When the (110) surface of HfZr4C5 [I4/mmm] (4.7 Å film) is calculated with SG4, the density of states within about 0.2 eV of the Fermi level is 0.124 states/eV per atom.
When a (001)-oriented surface of TaSi [P213, cubic] (7.5 Å film) is calculated with LDA (VWN), the density of states within about 0.2 eV of the Fermi level is 0.532 states/eV per atom.